compound & case & method & remark & resonance frequency for phonon scattering [THz] \\
\hline
beta-silicon carbide & lanthanum dopant on a carbon site, q = +3, La displaced from the lattice site after relaxation & HSE06 (partly with r2SCAN force constants) + T-matrix & not checked against measurements; the defect's scattering is probably a little low; a weak resonance can come from the cell's size; from a small supercell, whose images affect the defect strongly & 2.9 \\